Simulation summary

Calculations on In4Al3As4Sb3 [R3m] with r2SCAN yield a unit cell dimension a of 4.328 Å, a unit-cell parameter c of 74.59 Å, a density ρ of 4.963 g/cm³ and a ⟨dNN⟩ of 2.605 Å.